| Crystal | Space group | System | Functional | Remark | Result |
|---|---|---|---|---|---|
| Sr2Au4CuSi3 | P-4m2, tetragonal | Ni at the Au position (site 2 of 3), 1 in 12 | r2SCAN | - | lattice constant a 4.405 Å; c 10.08 Å; average bond length at the dopant site (4 nearest neighbors) 2.384 Å; relative variation of the volume per atom -1.542 % |
| InGa4As3Sb2 | R3m, rhombohedral | Pb at the Ga position (next to 3 As and 1 Sb), 1 in 12 | HSE06 | doubtful: it includes the strain energy of another functional's geometry | energy of substitution 1.31 eV |
| Ti8Zn | I4/mmm, tetragonal | - | WC | - | density of states N(E) averaged over approximately EF ± 0.2 eV 1.316 states/eV per atom |
| V | Fd-3m | - | HSE06 | - | density of states N(E) averaged over approximately EF ± 0.2 eV 1.097 states/eV per atom |
| SrPdF6 | R-3, rhombohedral | neutral Sr vacancy, 32-atom cell, from the pure elements | r2SCAN | - | E_f 13.76 eV |
| Rb2AgTaS4 | Fddd, orthorhombic | (010) face, 10.1 Å film | HSEsol | - | ionization potential 5.50 eV |
| Hf5VNb2Co4 | I4/mmm, tetragonal | - | PBEsol | - | theoretical density 11.79 g/cc; average nearest-neighbor distance 2.700 Å; lattice constant a 4.344 Å; c 20.37 Å; mean V–neighbor distance (14 nearest neighbors) 2.804 Å; mean Hf–neighbor distance (14 nearest neighbors) 2.970 Å |
| Ca4Pd4AsP3 | Fmm2 | - | PET-OMat-S (machine-learned potential) | - | modulus of rigidity (Hill average) 24.21 GPa; E_VRH 65.28 GPa; highest zone-center phonon frequency of the computed cell 340.8 cm⁻¹; E_mix (ref. CaPdAs and CaPdP, both P-6m2) -0.321 meV per atom; VRH Poisson's ratio 0.348; longitudinal wave velocity of the polycrystalline aggregate 4.559 km/s |
| Ta5WRu6 | Immm, orthorhombic | - | PBEsol | - | average volume per atom 15.3 Å³/atom |
| Mg3BePo4 | P-43m, cubic | - | HSE06 | - | calculated band gap 1.79 eV |
| Ca3Zn2Ge4 | C2/m, monoclinic | (110) face, 11.7 Å film | r2SCAN | - | density of states N(E) averaged over approximately EF ± 0.2 eV 0.271 states/eV per atom |
| LaAuS2 | C2/m, monoclinic | - | mTASK | - | electron band mass 0.41 m₀ |